Computed values

- 24R-carborundum [R3m], +1.5% [11-20] uniaxial strain: GFN1-xTB (tight binding) electron effective mass 0.59 electron masses; vs measured: unstrained SiC (alpha, wurtzite, P63mc): electron mass 0.6 m_e (300 K)
- Hf5CB4 [R-3m]: PBE volume 14 Å³ per atom
- PbSi4C3Ge2 [R3m], at p = 2 GPa: rev-vdW-DF2 density of states within about 0.2 eV of the Fermi level 0.193 states/eV per atom
- NbHgSeS2, two-dimensional structure: HSE06@PBE ionization energy 6.5 eV
- InHg [R-3m], +2.4% biaxial strain in (0001), no Poisson relaxation: PET-OMAD-S (machine-learned potential) lowest optical phonon at the zone centre (negative if imaginary) 63.12 cm⁻¹
- Cr2GeO4F2 [Pnma], using the V2GeO4F2 cell parameters: PBEsol largest spin moment on one atom 2.337 μB
- Sc3NSe3 [P-62m], -1.5% [11-20] uniaxial strain: PBEsol lattice constant a 6.646 Å, lattice constant c 3.561 Å, density 4.754 g/cm³, mean distance to the nearest neighbour 2.304 Å, shortest distance from N to its first shell of neighbours 1.911 Å, longest distance from N to its first shell of neighbours 1.918 Å
- TiSnCa2O6 [P4/mmm]: SevenNet-l3i5 (machine-learned potential) (remark: without LO-TO splitting) highest zone-center phonon 788 cm⁻¹
- PbHgI4 [R-3m]: LDA hole mass (harmonic mean over directions) 0.751 m_e
- Zn7HgSe4S4 [Pm], (001) in-plane biaxial strain of +2%: PBE lattice constant a 7.066 Å, lattice constant b 4.072 Å, lattice constant c 12.95 Å, density 4.912 g/cm³, mean distance to the nearest neighbour 2.422 Å, shortest distance from Se to its first shell of neighbours 2.485 Å
- Nb2CN [R-3m]: SevenNet-0 (machine-learned potential) volume 11 Å³ per atom
- Rh3Si2 [P-3m1], (0001) in-plane biaxial strain of -1%: MACE-MPA-0 (machine-learned potential) volume 14 Å³ per atom
- AgNaB2C2 [P-3m1]: LDA density of states within about 0.2 eV of the Fermi level 0.135 states/eV per atom
- SnTiPb2O6 [Fm-3m], under uniaxial strain of +3% in the [001] direction, other dimensions fixed: CHGNet 0.3.0 (machine-learned potential) energy relative to the unstrained cell 8.260 meV/atom, uniaxial stress, positive in tension 6.526 GPa
- AlBiY2O6 [Fm-3m]: PBEsol (remark: doubtful: it includes the strain energy of another functional's geometry) formation energy -2.3 eV per atom
- SnZnO2 [C2/m]: MACE-MPA-0 (machine-learned potential) (remark: without LO-TO splitting) highest zone-center phonon 547 cm⁻¹
- PbSi3Ge4 [Amm2]: PET-OMat-S+D3(BJ) (machine-learned potential) lowest optical phonon at the zone centre (negative if imaginary) 17.65 cm⁻¹
- MgBi2TiO6 [R-3]: MACE-MPA-0 (machine-learned potential) formation energy -2.2 eV per atom
- SrCaO2 [R-3m]: CHGNet 0.3.0 (machine-learned potential) (remark: without LO-TO splitting) highest zone-center phonon 417 cm⁻¹
- SnSiO4 [F-43m]: r2SCAN electron effective mass 0.51 electron masses
- NiCo5Pd2 [P3m1], -3% biaxial strain in the (0001) plane: MACE-MPA-0 (machine-learned potential) volume 12 Å³ per atom
- Sn2Hg [Fm-3m]: MACE-MPA-0 (machine-learned potential) volume 30 Å³ per atom
- TiW2CN2 [P-6m2]: r2SCAN volume 10 Å³ per atom
- Zn2Na2CSe [P4mm]: vdW-DF-cx (remark: doubtful: it includes the strain energy of another functional's geometry) formation energy 0.0 eV per atom